Relaxed structures from a DFT study of these cases:
- H2O adsorbed on a full inhibitor layer of butanethiol (bound by BuSH + OH* → C4H9S* + H2O; 5.7 per nm²) on wurtzite CoO(0001) with 5.7 bridging OH per nm² (a model of cobalt's native oxide)
- the reaction C4H9S* + H2O → BuSH + OH* at a full inhibitor layer of butanethiol (bound by BuSH + OH* → C4H9S* + H2O; 5.7 per nm²) on wurtzite CoO(0001) with 5.7 bridging OH per nm² (a model of cobalt's native oxide)

They can include metastable forms and reference structures, such as a clean host or a free molecule. Learned potentials proposed many of the starting structures, and made any amorphous part.

A slab (C32Co48H80O48S8), relaxed in r2SCAN+rVV10 with the first 40 atoms held:
216
Lattice="12.7368 0 0 -6.3684 11.0304 0 0 0 30" pbc="T T F"
H 1.754 0.906 6
H 8.122 0.905 6.001
H 0.161 3.662 6
H 6.529 3.664 6.001
H -1.429 6.42 6.001
H 4.937 6.42 6
H -3.023 9.176 6.001
H 3.343 9.177 6.001
O 1.616 0.841 6.953
O 7.983 0.842 6.953
O 4.662 0.851 7.036
O 11.029 0.853 7.035
O 0.023 3.599 6.952
O 3.07 3.609 7.035
O 6.391 3.6 6.953
O 9.437 3.61 7.036
O -1.568 6.356 6.953
O 1.477 6.366 7.035
O 4.799 6.357 6.953
O 7.845 6.368 7.035
O -3.161 9.113 6.953
O -0.115 9.124 7.035
O 3.206 9.114 6.953
O 6.253 9.125 7.036
Co -0.131 1.685 7.573
Co 6.237 1.686 7.574
Co -1.722 4.443 7.574
Co 4.645 4.444 7.575
Co -3.314 7.199 7.574
Co 3.053 7.201 7.575
Co -4.906 9.958 7.574
Co 1.461 9.959 7.574
Co 3.227 1.888 7.74
Co 9.595 1.89 7.74
Co 1.635 4.645 7.739
Co 8.002 4.647 7.74
Co 0.044 7.403 7.741
Co 6.411 7.405 7.74
Co -1.549 10.16 7.74
Co 4.818 10.162 7.739
O -0.096 1.848 9.526
O 6.273 1.848 9.529
O -1.644 4.592 9.545
O 4.731 4.59 9.545
O 3.137 7.348 9.547
O -3.235 7.352 9.546
O -4.747 10.134 9.523
O 1.616 10.131 9.526
O 3.154 1.803 9.689
O 9.518 1.808 9.688
O 1.621 4.585 9.669
O 7.986 4.587 9.67
O -0.139 7.342 9.658
O 6.231 7.34 9.656
O -1.653 10.09 9.686
O 4.709 10.093 9.683
Co 1.489 0.935 10.2
Co 7.857 0.933 10.202
Co -0.041 3.689 10.172
Co 6.33 3.687 10.185
Co 1.511 6.465 10.2
Co 7.881 6.465 10.205
Co 0.009 9.214 10.198
Co 6.377 9.217 10.178
Co 3.193 3.645 10.343
Co 9.555 3.649 10.35
Co -1.709 6.393 10.315
Co 4.665 6.389 10.318
Co -3.243 9.153 10.317
Co 3.123 9.151 10.316
Co 4.751 0.898 10.358
Co 11.115 0.902 10.354
O 1.363 1.017 12.136
O 7.742 1.002 12.14
O 0.155 3.768 12.087
O 6.532 3.762 12.101
O 1.329 6.549 12.125
O 7.7 6.555 12.129
O 0.134 9.293 12.113
O 6.497 9.303 12.09
O 4.713 0.824 12.326
O 11.072 0.833 12.321
O 3.212 3.582 12.304
O 9.566 3.591 12.312
O -1.696 6.322 12.28
O 4.688 6.31 12.281
O -3.184 9.059 12.292
O 3.181 9.052 12.292
Co 1.681 4.74 12.791
Co 8.045 4.753 12.816
Co 6.157 7.497 12.84
Co -4.701 10.221 12.811
Co 1.679 10.213 12.834
Co 3.037 1.716 12.917
Co 9.399 1.724 12.927
Co -0.164 1.974 12.871
Co 6.219 1.958 12.88
Co 4.873 4.449 12.944
Co -1.507 4.465 12.921
Co -3.367 7.206 12.92
Co 3.009 7.19 12.9
Co -0.212 7.484 12.85
Co -1.546 9.974 12.937
Co 4.819 9.981 12.921
S 2.686 0.161 14.695
S 9.094 0.173 14.712
S -0.646 3.307 14.706
S 5.747 3.264 14.725
S 2.731 5.654 14.666
S 9.057 5.699 14.708
S -0.678 8.777 14.712
S 5.693 8.801 14.695
H 0.423 0.561 15.477
H 6.81 6.087 15.54
H 6.86 0.549 15.584
H 0.514 5.998 15.575
H 3.581 2.947 15.701
H 9.92 2.979 15.675
H -2.825 8.38 15.715
H 3.538 8.483 15.695
C 1.415 0.767 15.884
C 1.524 6.209 15.934
C 7.811 6.263 15.941
C 7.867 0.72 15.973
H 4.652 1.578 16.028
H 1.529 1.85 15.967
C 4.593 2.669 16.01
C 10.935 2.75 16.007
H 4.627 7.134 16.049
H 1.626 7.291 16.047
C 4.554 8.223 16.002
H 11.03 1.665 16.09
H 7.996 1.796 16.111
H 7.935 7.34 16.077
C -1.798 8.266 16.069
H -1.618 7.206 16.265
H -1.704 10.18 16.976
H 1.626 4.418 17.102
H 7.792 4.45 17.073
H 1.501 9.936 17.103
H -4.97 10.051 17.114
C 1.607 0.09 17.226
H -1.673 4.507 17.223
C 1.799 5.493 17.242
C 8.014 5.511 17.243
C -1.506 3.429 17.331
H 4.8 4.346 17.329
C 4.887 8.857 17.34
C -1.559 9.141 17.288
H 4.768 9.944 17.258
C 1.709 10.999 17.274
C 4.914 3.257 17.371
H 2.657 0.173 17.522
H 2.857 5.606 17.503
H 9.07 5.565 17.529
H 9.13 0.037 17.571
H 5.963 3.062 17.618
H -0.447 3.303 17.579
H 5.94 8.676 17.581
H -0.514 9.049 17.604
H 6.151 0.494 18.076
H 12.413 0.548 18.062
H -0.12 5.836 18.13
H 6.101 6.011 18.097
H -3.51 8.733 18.098
H 2.969 2.901 18.21
H 9.317 3.086 18.25
H 2.957 8.539 18.233
C 0.731 0.682 18.323
C 7.197 0.5 18.4
H 0.898 1.764 18.371
C 0.929 6.017 18.374
C 7.158 6.046 18.384
H 1.043 7.106 18.44
H 4.102 1.589 18.457
H 10.465 1.783 18.482
C 4.013 2.682 18.458
C 10.371 2.876 18.462
H 4.092 7.233 18.507
C 4.006 8.325 18.465
C -2.484 8.826 18.466
H 7.452 1.549 18.59
H -2.107 6.691 18.611
H 7.396 7.104 18.55
H -2.487 9.685 19.147
C -2.108 7.577 19.248
H 7.174 4.201 19.518
H 0.731 9.676 19.523
H -5.45 10.007 19.649
C 1.019 0.064 19.684
H 1.213 4.293 19.658
C 7.376 5.264 19.672
C 1.268 5.384 19.715
H -1.111 7.67 19.684
C 0.977 10.729 19.686
C 4.339 3.214 19.846
C -1.98 3.442 19.821
H -2.026 4.535 19.82
C 4.371 8.916 19.818
H 4.352 10.009 19.786
H 4.323 4.306 19.86
H 2.041 0.29 20
H 8.41 5.355 20.011
H 2.284 5.645 20.023
H -0.957 3.16 20.082
H -2.815 7.397 20.062
H 5.379 8.617 20.114
H 2.004 10.772 20.056
H 5.336 2.897 20.161
H 6.689 0.075 20.474
H 0.338 0.437 20.452
H 6.724 5.612 20.476
H 0.584 5.71 20.502
H 3.624 2.86 20.591
H 10.096 3.081 20.611
H 3.682 8.593 20.601

A slab (C28Co48H72O49S7), relaxed in r2SCAN+rVV10 with the first 40 atoms held:
204
Lattice="12.7368 0 0 -6.3684 11.0304 0 0 0 30" pbc="T T F"
H 1.754 0.906 6
H 8.122 0.905 6.001
H 0.161 3.662 6
H 6.529 3.664 6.001
H -1.429 6.42 6.001
H 4.937 6.42 6
H -3.023 9.176 6.001
H 3.343 9.177 6.001
O 1.616 0.841 6.953
O 7.983 0.842 6.953
O 4.662 0.851 7.036
O 11.029 0.853 7.035
O 0.023 3.599 6.952
O 3.07 3.609 7.035
O 6.391 3.6 6.953
O 9.437 3.61 7.036
O -1.568 6.356 6.953
O 1.477 6.366 7.035
O 4.799 6.357 6.953
O 7.845 6.368 7.035
O -3.161 9.113 6.953
O -0.115 9.124 7.035
O 3.206 9.114 6.953
O 6.253 9.125 7.036
Co -0.131 1.685 7.573
Co 6.237 1.686 7.574
Co -1.722 4.443 7.574
Co 4.645 4.444 7.575
Co -3.314 7.199 7.574
Co 3.053 7.201 7.575
Co -4.906 9.958 7.574
Co 1.461 9.959 7.574
Co 3.227 1.888 7.74
Co 9.595 1.89 7.74
Co 1.635 4.645 7.739
Co 8.002 4.647 7.74
Co 0.044 7.403 7.741
Co 6.411 7.405 7.74
Co -1.549 10.16 7.74
Co 4.818 10.162 7.739
O 6.273 1.835 9.537
O -0.081 1.85 9.541
O 4.745 4.607 9.53
O -4.75 10.098 9.495
O 1.611 10.136 9.525
O -1.616 4.579 9.556
O -3.219 7.329 9.552
O 6.23 7.313 9.648
O 3.125 7.35 9.555
O 3.147 1.821 9.682
O 9.544 1.797 9.694
O 1.562 4.601 9.673
O 7.994 4.582 9.667
O -0.14 7.35 9.661
O -1.654 10.101 9.698
O 4.67 10.132 9.677
Co 6.325 9.208 10.077
Co 1.496 0.914 10.172
Co 7.876 0.939 10.208
Co 6.334 3.685 10.168
Co 1.5 6.474 10.236
Co 7.884 6.456 10.209
Co 0.013 9.218 10.201
Co 9.57 3.642 10.343
Co -0.045 3.664 10.287
Co 3.171 3.688 10.278
Co -1.69 6.373 10.333
Co 4.653 6.392 10.325
Co -3.242 9.135 10.277
Co 3.111 9.155 10.33
Co 4.733 0.914 10.364
Co 11.144 0.924 10.418
O 6.39 9.273 11.988
O 1.464 0.766 12.088
O 7.786 1.022 12.148
O 6.516 3.766 12.084
O 7.688 6.549 12.13
O 0.142 9.333 12.119
O 0.144 3.686 12.213
O 3.209 3.69 12.216
O 1.295 6.573 12.164
O 9.555 3.592 12.296
O -1.686 6.321 12.3
O 4.675 6.32 12.29
O -3.11 8.971 12.334
O 3.188 9.051 12.302
O 4.649 0.874 12.354
O 11.18 0.896 12.391
Co -4.649 9.992 12.411
Co 8.033 4.73 12.8
Co 1.639 4.755 12.832
Co 6.135 7.5 12.83
Co 1.7 10.24 12.841
Co 3.01 1.841 12.852
Co 6.241 1.959 12.851
Co 4.863 4.455 12.926
Co 2.998 7.186 12.921
Co -0.243 7.541 12.867
Co -1.536 10.039 12.897
Co 4.809 10.026 12.928
Co 9.486 1.731 12.952
Co -1.533 4.453 12.975
Co -3.378 7.109 12.959
Co 0.067 1.859 13.146
O 1.714 2.006 14.267
S 9.109 0.148 14.728
S 5.699 3.205 14.697
S 8.96 5.645 14.739
S 2.667 5.683 14.728
S -0.793 8.904 14.725
S 5.758 8.873 14.657
S -0.881 3.392 14.849
H 1.67 2.742 14.892
H 3.587 2.287 15.424
H 6.652 6.039 15.388
H -3.037 8.325 15.4
H 6.848 0.558 15.477
H 0.412 6.084 15.51
H 3.646 8.529 15.74
C 1.398 6.411 15.849
H 1.448 7.497 15.753
C 7.83 0.729 15.919
C 4.565 2.406 15.887
H 9.672 3.225 15.851
C 7.618 6.187 15.875
C -2.089 8.444 15.931
H 7.961 1.805 16.048
C 4.683 8.363 16.044
H 4.963 1.403 16.064
H 7.743 7.256 16.06
H 10.708 1.84 16.245
C 10.677 2.929 16.161
H 4.825 7.291 16.197
H -1.816 7.467 16.336
H -2.457 10.459 16.532
H 7.504 4.338 16.95
H 4.158 4.207 16.969
C -2.215 9.505 17.012
H 1.347 9.971 17.09
H 4.826 10.219 17.102
C 7.953 0 17.244
C 4.458 3.177 17.187
C 7.699 5.395 17.167
C 1.631 5.995 17.288
C 5.008 9.156 17.298
H -1.798 4.674 17.374
H 1.536 4.906 17.378
C -1.691 3.588 17.479
H -4.234 8.985 17.544
H 6.076 9.064 17.524
H -1.245 9.634 17.506
H 8.992 0.042 17.59
H 8.72 5.45 17.56
H 2.657 6.248 17.581
H 2.456 2.56 17.671
H 5.442 3.224 17.668
H -0.632 3.402 17.697
H 6.012 0.631 17.937
H 5.698 5.78 17.854
H -0.374 6.385 17.956
C 3.449 2.54 18.137
H 0.696 7.768 18.063
C -3.283 9.176 18.055
C 6.723 5.898 18.223
C 0.644 6.684 18.226
C 7.04 0.593 18.312
H 3.696 1.48 18.276
H 3.123 8.774 18.269
H 9.134 3.252 18.406
H 6.875 6.974 18.371
H -2.787 7.079 18.37
H 7.335 1.633 18.496
C 4.191 8.698 18.502
C 10.191 3.091 18.639
H 10.319 2.006 18.742
H 4.389 7.637 18.69
H -3.448 10.062 18.677
C -2.918 7.996 18.947
H 6.746 4.095 19.43
H 3.201 4.307 19.368
C 3.41 3.241 19.488
H -1.98 8.187 19.476
H 0.398 9.801 19.457
C 6.883 5.173 19.552
H 4.306 10.57 19.592
C 0.716 10.836 19.615
C 0.903 6.369 19.692
H -3.692 7.806 19.694
C 4.51 9.507 19.752
H -2.307 4.865 19.863
H 0.84 5.294 19.876
H 4.371 3.151 20.001
C 10.541 3.78 19.951
H 7.883 5.331 19.963
H 1.902 6.699 19.991
H 5.566 9.413 20.017
H 1.73 10.808 20.02
H 2.642 2.822 20.141
H -1.159 3.581 20.232
H 6.156 5.518 20.29
H 0.178 6.86 20.344
H 6.431 0.243 20.373
H 3.918 9.179 20.608
H 9.901 3.444 20.77

A slab (C28Co48H72O49S7), relaxed in r2SCAN+rVV10 with the first 40 atoms held:
204
Lattice="12.7368 0 0 -6.3684 11.0304 0 0 0 30" pbc="T T F"
H 1.754 0.906 6
H 8.122 0.905 6.001
H 0.161 3.662 6
H 6.529 3.664 6.001
H -1.429 6.42 6.001
H 4.937 6.42 6
H -3.023 9.176 6.001
H 3.343 9.178 6.001
O 1.616 0.842 6.953
O 7.983 0.842 6.953
O 4.662 0.851 7.036
O 11.029 0.853 7.035
O 0.023 3.598 6.952
O 3.07 3.609 7.035
O 6.391 3.6 6.953
O 9.437 3.61 7.036
O -1.568 6.356 6.953
O 1.477 6.366 7.036
O 4.799 6.357 6.953
O 7.845 6.368 7.035
O -3.161 9.113 6.953
O -0.115 9.124 7.035
O 3.206 9.114 6.953
O 6.253 9.126 7.036
Co -0.131 1.685 7.573
Co 6.238 1.686 7.574
Co -1.722 4.443 7.574
Co 4.645 4.444 7.574
Co -3.314 7.199 7.574
Co 3.053 7.201 7.574
Co -4.906 9.958 7.574
Co 1.46 9.959 7.574
Co 3.228 1.888 7.74
Co 9.595 1.89 7.74
Co 1.635 4.645 7.739
Co 8.002 4.647 7.74
Co 0.044 7.403 7.741
Co 6.411 7.405 7.739
Co -1.55 10.16 7.74
Co 4.818 10.162 7.739
O -0.096 1.85 9.528
O 6.294 1.862 9.517
O -1.633 4.591 9.549
O 4.729 4.59 9.546
O -3.229 7.332 9.547
O -4.746 10.127 9.521
O 1.6 10.12 9.531
O 3.124 7.345 9.551
O 3.142 1.811 9.684
O 9.523 1.805 9.686
O 1.612 4.602 9.672
O 8.003 4.584 9.67
O -0.138 7.347 9.665
O 6.233 7.33 9.656
O -1.664 10.081 9.679
O 4.695 10.088 9.682
Co 1.485 0.928 10.198
Co 7.864 0.926 10.196
Co -0.036 3.688 10.19
Co 6.338 3.698 10.172
Co 1.502 6.473 10.239
Co 7.883 6.457 10.214
Co -0.009 9.217 10.232
Co 6.367 9.213 10.158
Co 4.76 0.9 10.302
Co 3.18 3.656 10.334
Co -1.7 6.387 10.334
Co 4.657 6.393 10.313
Co -3.242 9.134 10.314
Co 3.109 9.146 10.323
Co 11.118 0.899 10.351
Co 9.57 3.643 10.355
O 1.359 1 12.14
O 7.76 1.002 12.132
O 0.181 3.756 12.105
O 6.547 3.777 12.089
O 7.69 6.528 12.14
O 0.062 9.331 12.147
O 6.482 9.293 12.069
O 4.753 0.881 12.248
O 1.298 6.58 12.168
O 11.079 0.828 12.316
O 3.188 3.596 12.3
O 9.602 3.572 12.318
O -1.685 6.293 12.306
O 4.677 6.316 12.28
O -3.195 8.99 12.277
O 3.163 9.053 12.301
Co -4.689 10.18 12.743
Co 3.063 1.712 12.816
Co 6.244 1.976 12.85
Co 8.074 4.727 12.806
Co 1.68 4.772 12.823
Co 6.155 7.493 12.834
Co 1.639 10.207 12.831
Co 9.412 1.705 12.935
Co -0.15 1.953 12.884
Co 4.872 4.453 12.895
Co -3.367 7.152 12.923
Co 3.003 7.194 12.925
Co -0.259 7.533 12.873
Co 4.809 9.98 12.913
Co -1.47 4.434 12.956
Co -1.648 10.066 13.021
O 2.928 0.058 14.039
S 9.066 0.147 14.713
S -0.574 3.24 14.738
S 5.625 3.216 14.694
S 9.056 5.627 14.719
S 2.701 5.697 14.725
S 5.739 8.836 14.678
S -0.79 8.846 14.758
H 2.781 0.043 14.988
H 3.345 2.667 15.275
H 6.763 6.053 15.39
H 6.825 0.616 15.509
H 0.437 6.035 15.515
H -3.03 8.381 15.502
C 4.318 2.492 15.749
H 9.996 2.887 15.705
H 4.499 1.414 15.782
H 1.438 7.467 15.772
H 3.63 8.521 15.776
C 7.824 0.743 15.933
C 7.731 6.127 15.892
C 1.417 6.379 15.854
C 11.014 2.685 16.046
C -2.055 8.393 15.997
H 7.991 1.813 16.079
H 7.894 7.177 16.15
C 4.666 8.327 16.066
H 11.129 1.604 16.152
H 4.787 7.249 16.198
H -1.843 7.376 16.331
H -2.167 10.397 16.732
H 7.528 4.221 16.851
C 4.328 3.088 17.142
H 4.14 4.164 17.066
C 7.759 5.255 17.134
C -2.049 9.389 17.146
H 1.339 9.962 17.069
H -1.612 4.484 17.201
H 4.858 10.16 17.158
C 1.58 11.018 17.242
C 1.666 5.95 17.288
C 5.021 9.089 17.331
C -1.452 3.409 17.352
H 1.59 4.859 17.365
H 6.09 8.968 17.543
H 8.989 0.021 17.587
H 2.29 2.584 17.603
H 5.325 2.969 17.582
H -0.398 3.287 17.633
H 8.772 5.249 17.551
H 2.691 6.216 17.575
H -1.067 9.374 17.631
H -4.115 9.09 17.68
H 5.756 5.671 17.788
H 6.006 0.585 17.958
C 3.284 2.445 18.046
H -0.339 6.311 17.98
H 3.452 1.361 18.081
H 0.722 7.7 18.097
H 9.342 3.01 18.183
C 6.772 5.738 18.19
C 0.681 6.614 18.244
C -3.14 9.128 18.183
C 7.039 0.563 18.323
H -2.907 6.97 18.341
H 3.139 8.718 18.31
H 6.953 6.801 18.393
H 7.32 1.607 18.506
C 10.391 2.906 18.481
C 4.208 8.626 18.535
H 10.564 1.833 18.625
H 4.395 7.56 18.708
H -3.184 9.981 18.869
C -2.917 7.852 18.985
H 6.704 3.881 19.309
H 3.169 4.099 19.438
C 3.317 3.017 19.456
C 6.874 4.946 19.486
H -1.957 7.888 19.507
H 0.449 9.764 19.471
H 4.344 10.482 19.648
C 0.745 10.807 19.625
H -2.263 4.724 19.66
C 0.959 6.279 19.702
H -3.7 7.705 19.731
C -2.102 3.65 19.787
C 4.542 9.416 19.793
H 4.283 2.825 19.93
H 7.868 5.052 19.929
H 0.904 5.201 19.872
H 1.96 6.611 19.993
H 5.599 9.311 20.049
H 1.764 10.801 20.019
H 2.54 2.582 20.09
H -1.072 3.512 20.127
H 6.139 5.28 20.223
H 6.46 0.199 20.391
H 0.24 6.757 20.371
H 9.971 3.303 20.58
H 3.954 9.08 20.649
